Relaxed structures from a DFT study of the reaction SiHCl3* → SiCl3* + H* on Co/Si-terminated CoSi(100) precovered with 3.4 CH2CHCH2 per nm²

They can include metastable forms and reference structures, such as a clean host or a free molecule. Learned potentials proposed many of the starting structures, and made any amorphous part.

A slab (C12Co48H20Si48), relaxed in rev-vdW-DF2 with the first 48 atoms held:
128
Lattice="12.4992 0 0 -3.1248 9.3744 0 0 0 25" pbc="T T F"
Co 0 2.219 6
Co 6.25 2.219 6
Co 3.125 5.344 6
Co 9.374 5.344 6
Co 0 8.469 6
Co 6.25 8.469 6
Si 0.983 0 6.055
Si 7.232 0 6.055
Si 4.107 3.125 6.055
Si 10.357 3.125 6.055
Si 0.983 6.25 6.055
Si 7.232 6.25 6.055
Si 4.687 0.58 6.874
Si 10.937 0.58 6.874
Co 2.468 1.562 6.929
Co 8.718 1.562 6.929
Si 1.562 3.704 6.874
Si 7.812 3.704 6.874
Co -0.657 4.687 6.929
Co 5.593 4.687 6.929
Si -1.562 6.829 6.874
Si 4.687 6.829 6.874
Co 2.468 7.812 6.929
Co 8.718 7.812 6.929
Co 4.687 2.468 8.21
Co 10.937 2.468 8.21
Co 1.562 5.593 8.21
Co 7.812 5.593 8.21
Co -1.562 8.718 8.21
Co 4.687 8.718 8.21
Si 0.58 1.562 8.264
Si 6.829 1.562 8.264
Si 3.704 4.687 8.264
Si 9.954 4.687 8.264
Si 0.58 7.812 8.264
Si 6.829 7.812 8.264
Co 5.344 0 9.139
Co 11.594 0 9.139
Si 3.125 0.983 9.084
Si 9.374 0.983 9.084
Co 2.219 3.125 9.139
Co 8.469 3.125 9.139
Si 0 4.107 9.084
Si 6.25 4.107 9.084
Co -0.906 6.25 9.139
Co 5.344 6.25 9.139
Si 3.125 7.232 9.084
Si 9.374 7.232 9.084
Co 0.01 2.212 10.409
Co 6.267 2.24 10.424
Co 3.148 5.351 10.42
Co 9.379 5.359 10.419
Co 0.02 8.475 10.403
Co 6.278 8.489 10.419
Si 7.24 0.023 10.476
Si 4.112 3.118 10.504
Si 10.345 3.114 10.488
Si 7.232 6.249 10.508
Si 0.986 6.25 10.482
Si -2.144 9.361 10.493
Si 4.696 0.546 11.348
Si 10.962 0.549 11.319
Co 2.474 1.516 11.316
Si 1.569 3.693 11.274
Si 7.825 3.686 11.331
Co -0.642 4.637 11.285
Si -1.55 6.795 11.29
Si 4.725 6.82 11.299
Co 2.463 7.816 11.306
Co 8.717 1.542 11.39
Co 5.593 4.664 11.407
Co 8.734 7.779 11.39
Co 4.741 8.728 12.542
Co 4.699 2.409 12.586
Co 10.962 2.449 12.566
Co 1.622 5.614 12.585
Co 7.821 5.577 12.595
Co -1.506 8.675 12.567
Si 0.605 1.535 12.815
Si 3.744 4.647 12.837
Si 9.964 4.678 12.841
Si 0.606 7.823 12.841
Si 6.827 1.527 12.872
Si 6.859 7.785 12.862
Co 2.194 3.097 13.34
Co -0.837 6.142 13.339
Si 0.094 4.026 13.428
Si 3.228 7.157 13.37
Co 8.519 3.058 13.479
Co 5.308 6.219 13.518
Co 8.555 9.291 13.47
Si 9.52 0.863 13.606
Si 3.138 0.953 13.603
Si 6.366 3.984 13.63
Si 9.54 7.088 13.614
Co 2.305 9.181 13.587
C 12.183 0.498 15.396
C 8.345 2.329 15.446
C 9.085 3.52 15.428
C 5.694 4.074 15.45
C 4.914 5.352 15.404
H 0.755 0.636 15.506
C 3.267 0.601 15.504
C 8.981 0.978 15.455
H 10.172 3.494 15.54
C 5.574 6.586 15.529
C 9.31 7.324 15.528
C 8.509 8.584 15.479
C 1.283 9.008 15.465
C 5.74 0.031 15.615
H 3.837 5.3 15.595
H 1.027 7.953 15.599
H 8.262 0.188 15.69
H 11.596 1.37 15.682
H 5.065 3.202 15.678
H 7.456 8.487 15.745
H 7.307 2.381 15.766
H 8.613 4.446 15.76
H 6.637 6.574 15.778
H 5.943 1.067 15.889
H 5.032 7.471 15.859
H 2.375 0.154 15.957
H 3.52 1.526 16.046
H 8.789 6.497 16.026
H -2.195 7.454 15.986
H 3.348 8.679 15.963
H 9.813 0.921 16.17
H 6.505 4.14 16.193
